Calculated properties

| crystal | space group | system | theory | remark | formation enthalpy [eV per atom] |
|---|---|---|---|---|---|
| HfPt4Se7Te3 | P3m1, No. 156 | - | OFR2 | doubtful: it includes the strain energy of another functional's geometry | -0.61 |
| YLu2TaO7 | Cmcm | - | r²SCAN | - | -3.73 |
| C4H7BrAtNS2 | Cc | - | r2SCAN+SOC | doubtful: it includes the strain energy of another functional's geometry | -0.16 |
| YCrPt6 | P4/mmm, No. 123 | - | GGA-PBEsol | - | -0.57 |
| TaNbIr6 | P-6m2, No. 187 | - | MACE-MPA-0 (machine-learned potential) | - | -0.59 |
| Hf2TiTe6 | C2/m, No. 12 | - | LDA | doubtful: it includes the strain energy of another functional's geometry | -0.74 |
| MnFe2In3 | Cmmm, No. 65 | - | GGA-PBEsol | - | 0.26 |
| BiSbAs2 | R3m, No. 160 | - | PET-OMat-S (machine-learned potential) | doubtful: it includes the strain energy of another functional's geometry | 0.03 |
| HfSi4C4Sn | Cm, No. 8 | - | optB88-vdW | doubtful: it includes the strain energy of another functional's geometry | 0.20 |
| Ta4V5 | P-3m1, No. 164 | - | SevenNet-0 (machine-learned potential) | - | -0.01 |
| Mg2Ge2P3As | Pm | P1 order with 58% unlike pairs | GGA-PBEsol | - | -0.20 |
| Fe6CoNi | P-6m2, No. 187 | - | r²SCAN | - | 0.12 |